{"compound": "Er-doped, O-deficient tetragonal Hf0.5Zr0.5O2 (P42/nmc) with Er on 6.25% of cation sites and compensating vacancies on 1.56% of O sites", "system": "stress-free, Hf15Zr15Er2O63 SQS supercell, one configuration", "method": "r2SCAN", "remark": "not checked against measurements", "shortest edge of the pseudocubic cell [Å]": 5.091, "middle edge of the pseudocubic cell [Å]": 5.098, "longest edge of the pseudocubic cell [Å]": 5.191}
{"compound": "low-density a-InGaZnO4 (ρ = 5.24 g/cm³)", "system": "O atom (bonded to 2 In and 2 Zn; 3.32 Å from the defect) at interstitial H (charge -1; as a hydroxyl; nearest metals Zn at 2.5 Å, In at 2.7 Å, In at 2.7 Å, Zn at 3.1 Å and In at 3.3 Å)", "method": "r2SCAN", "remark": "such values missed their lab check; a learned potential made the glass; it may ionize in a larger cell; metals trap two of the electrons, and in HSE06 such forms are almost never as stable as charge +1; includes a lasting rearrangement of the glass", "quadrupole coupling C_Q of ¹⁷O [MHz]": 3.98, "field-gradient asymmetry η": 0.54}
{"compound": "4H-silicon carbide", "space_group": "P6_3mc", "system": "La incorporated on the Si sublattice, 2a site, CN = 4 (C), d_avg = 1.88 Å", "method": "HSE06", "remark": "not checked against measurements", "zero phonon line (electron capture at charge 0) [eV]": 2.07, "relaxation energy (electron capture at charge 0) [eV]": 0.46, "mean phonon energy (electron capture at charge 0) [meV]": 69, "lower bound on the Huang Rhys factor (electron capture at charge 0)": 6.7, "classical barrier to nonradiative capture (electron capture at charge 0) [eV]": 1.40, "emission peak if radiative (electron capture at charge 0) [eV]": 1.61}
{"compound": "α-alumina", "system": "Au incorporated on the Al sublattice, net charge +2 e", "method": "r2SCAN + T-matrix", "remark": "not checked against measurements; the defect's scattering is probably a little low; a weak resonance can come from the cell's size", "resonant phonon-scattering frequency [THz]": 4.1}
{"compound": "c-indium oxide", "system": "C incorporated on the In sublattice, In site of point symmetry C2, +1 charge state, C displaced on relaxation to an interstitial-like position next to the vacated site, excluding scattering by free carriers", "method": "PBEsol (partly with r2SCAN force constants) + T-matrix and Boltzmann transport", "remark": "the same calculation in r2SCAN missed its lab check on dopants that give free carriers; the defect's scattering is probably a little low; rough, as an atom is too loosely held to be harmonic", "threshold defect concentration (lowering the lattice thermal conductivity at 300 K by 10%) [cm⁻³]": 1.6e+19, "threshold defect concentration (lowering the lattice thermal conductivity at 300 K by 50%) [cm⁻³]": 2.7e+20}
{"compound": "aqueous conversion of [Sn(C3H4N2)(OH)(H2O)]⁺ (distorted trigonal pyramidal, singlet, ligand bound by 1 ring N, protonated at ring N) to [Sn(C3H4N2)(OH)(H2O)2]⁺ (seesaw, singlet, ligand bound by 1 ring N, protonated at ring N)", "system": "balanced by liquid water; ligand, in any protonation state: imidazole", "method": "LC-ωPBE-D3(BJ)/SMD//B3LYP-D4 with no outer waters", "remark": "not checked against measurements", "standard Gibbs energy change at 25 °C [kJ/mol]": 3.8}
{"compound": "Si(100)-(2×1), with one OH and one H on each dimer, and every OH on the same side of the row", "system": "reaction O-H* + SiMe3(NMe2) → O-SiMe3* + HNMe2 (first ligand exchange), 1.18 nm² cell", "method": "ωB97M-V//r2SCAN+rVV10", "remark": "not checked against measurements", "adsorption energy before reaction (negative if bound) [eV]": -0.79, "reaction energy (from the separated reactants to the separated products) [eV]": -0.99, "reaction energy (from the separated reactants to the adsorbed products, before desorption) [eV]": -1.32, "desorption energy of the gaseous product [eV]": 0.34}
{"compound": "a-SiCN:H with 39 at.% H (modeled as Si36N22C28H54)", "system": "reaction Si-H + H2 → Si-H + H2 of one molecule with one Si-H bond, at one 1.49 Å bond picked as typical, with the attacked Si bonded to 1 H, 1 N and 2 C, and the leaving H to 1 Si, at the transition state", "method": "r2SCAN+rVV10", "remark": "the glass is a bond-switching model; other bonds change too", "imaginary wavenumber with the rest of the glass held still [cm-1]": 1313, "distance from the attacked Si to the leaving H [Å]": 1.76, "distance from the attacked Si to the molecule's attacking H [Å]": 1.75, "distance from the molecule's attacking H to the transferred H [Å]": 1.11, "distance from the leaving H to the transferred H [Å]": 1.01}
{"compound": "gaseous GaMe(OH)2⁺", "system": "doublet, cation of: dihydroxo(methyl)gallium", "method": "ωB97X-D3(BJ)", "Ga-C distance [Å]": 2.283, "Ga-O distance (center to ligand) [Å]": 1.727, "smallest C-Ga-O angle [degrees]": 98, "largest C-Ga-O angle [degrees]": 99, "O-Ga-O angle [degrees]": 163}
{"compound": "quartz (silica)", "space_group": "P3_221", "system": "Ga incorporated on the Si sublattice, charge -1, atom: Si with 4 O at 1.58 to 1.63 Å, 3.1 Å from the defect", "method": "r2SCAN", "Bader charge of Si (ground state) [e]": 3.25, "change in the Bader charge of Si (from the perfect crystal) [e]": -0.01}
{"compound": "periclase (magnesium oxide)", "system": "B incorporated on the Mg sublattice, defect charge -1, B relaxes away from the ideal site", "method": "r2SCAN", "on-site force constant of B (softest direction) [eV/Å²]": 8.3, "on-site force constant of B (intermediate direction) [eV/Å²]": 8.3, "on-site force constant of B (stiffest direction) [eV/Å²]": 23.5}
{"compound": "a 6-atom Mo cluster on monolayer h-BN", "system": "unreacted with the surface", "method": "PBEsol", "remark": "the same calculation in r2SCAN+rVV10 missed its lab check", "energy of the heaped or upright form less the flat-lying form [eV]": -2.92}